DFT results

Formula, Space group, Case, Functional, Remark, Result
CaN2Ti, "Pmmn, No. 59", "Si_N (6-fold site), 1/16 substitution", r²SCAN+D3(BJ), -, substitutional energy 5.02 eV
Cd4Mg2S4SeTe, "Cm, No. 8", -, B1WC, -, computed electronic band gap 1.34 eV
ordered Mg0.4Zn0.6S0.8Se0.2, "Imm2, No. 44", -, HSE06 hybrid DFT, -, computed widest band gap in the vicinity of the Fermi level 3.393 eV; computed energy separation between the highest filled and lowest empty states 3.393 eV
Zr2PdSb3, P-4m2, "neutral Sb vacancy (5-fold site), 24-atom cell", DFT-LDA, -, density of electronic states g(E) within roughly 0.4 eV on either side of the Fermi level 0.604 states/eV per atom
Ge6SSeTe4, "P3m1, No. 156", "Sn_Ge (site 3 of 6), x_Sn = 16.7%", r²SCANh, -, computed widest band gap in the vicinity of the Fermi level 0.545 eV; computed energy separation between the highest filled and lowest empty states 0.545 eV
Pd3Rh2(0001) surface, "R-3m, No. 166", 11.1-Å-thick slab, r²SCAN+D3(BJ), -, work function φ 5.28 eV
ordered Cs0.5Li0.5I(001) surface, "P4/nmm, No. 129", 10.5-Å-thick slab, PBEsol+SOC, -, surface energy γ 0.07 J m-2
Co3Fe2Pt5, "P4/mmm, No. 123", -, PET-OMat-S (machine-learned potential), -, E_form -0.15 eV/atom
CoNi3Pt(110) surface, "I4mm, No. 107", 3.6-Å-thick slab, DFT (PBEsol), -, density of electronic states g(E) within roughly 0.2 eV on either side of the Fermi level 1.574 states/eV per atom; spin polarisation of the electronic states near the Fermi level -62.90 %; largest single-site spin moment (m_max) 1.946 Bohr magnetons
Br4F2Rb2V, "I4/mmm, No. 139", -, TASK, -, largest single-site spin moment (m_max) 1.139 Bohr magnetons
Y5PtZn4, P4/mmm, "(101) surface, 3.5 Å film", r2SCAN meta-GGA, -, surface energy γ 1.38 J m-2
NS3Se3Y8, "R-3m, No. 166", "neutral V_Se, 30-atom supercell, referenced to the pure elements", r²SCAN+SOC, doubtful: it includes the strain energy of another functional's geometry, formation enthalpy 4.28 eV
As5Ga6P, "R3, No. 146", -, r2SCAN meta-GGA, -, unit-cell parameter a 6.872 Å; c-axis lattice parameter 19.63 Å
ZnSnPSb, I212121, "C substituting for P, 1 in 8", DFT (PBEsol), -, substitutional energy 2.78 eV
orthorhombic indium orthovanadate, -, "Ga_V, 1/6 substitution", HSE06 hybrid DFT, -, computed widest band gap in the vicinity of the Fermi level 2.670 eV; computed energy separation between the highest filled and lowest empty states 2.670 eV; total magnetic moment per cell 2 Bohr magnetons; largest single-site spin moment (m_max) 0.824 Bohr magnetons
Ga2IrSc, "P21/m, No. 11", -, DFT (PBEsol), -, cell volume per atom 16.4 Å^3/atom
Zr2ZnIn, I4/mmm, -, BEEF-vdW, -, computed electronic band gap 0.00 eV
CoPd2, Immm, "(001) surface, 4.0 Å film", EAM (force field), -, surface energy γ 1.92 J m-2
IrTa, "I41/amd, No. 141", "Ti_Ta, 1/18 substitution", DFT (PBEsol), -, substitutional energy -0.55 eV
MnAsS4, C2/m, "sheet, 1 layer", r²SCAN+rVV10, -, E_form -0.44 eV/atom
N8Sc5Y3, "Pm, No. 6", "neutral Y_Sc (site 3 of 5), 32-atom supercell", r2SCAN meta-GGA, -, mean radial displacement of the defect's first coordination shell (positive outward) 0.061 Å; maximum host-atom displacement 0.074 Å
ordered Hg0.25Zn0.75S0.75Te0.125Se0.125, "Pm, No. 6", -, DFT (PBEsol), -, average distance from Te to its 4 nearest neighbors 2.694 Å; average distance from Se to its 4 nearest neighbors 2.583 Å
BaCoLaMg2, "P4/mmm, No. 123", "neutral La_Mg, 30-atom supercell, referenced to the pure elements", HSE06 hybrid DFT, doubtful: it includes the strain energy of another functional's geometry, formation enthalpy 0.68 eV
half-Heusler GeNiZr(110) surface, -, 8.2-Å-thick slab, r²SCAN+rVV10, -, EA 3.79 eV